First-principles data

With AM05, we obtain for a Bi atom occupying a Ge lattice site (Bi(Ge)) in Pd₂Ge [I4/mmm, #139] (site fraction 1/8) a DOS within ~0.4 eV of E_F of 0.380 states/eV per atom.
With PBEsol, we obtain for Se substituting for B in Co20Al3B6 [Fm-3m] (1 in 6) a DOS within ~0.4 eV of E_F of 1.087 states/eV per atom, a spin polarisation near the Fermi level of -39.45 % and a highest spin magnetic moment among all atomic sites of 1.215 μ_B.
Calculations on a neutral La monovacancy (V(La)) (next to 3 As, 1 Sb and 2 Te) in La₄SbAs₂Te [P2/m, #10] (32-atom supercell) with optB88-vdW yield a DOS within ~0.4 eV of E_F of 0.200 states/eV per atom.
With r2SCAN, we obtain for a Nb atom occupying a Mo lattice site (Nb(Mo)) (site 2 of 4) in W₃Mo₅ [P4mm, #99] (site fraction 1/20) a DOS within ~0.4 eV of E_F of 0.515 states/eV per atom.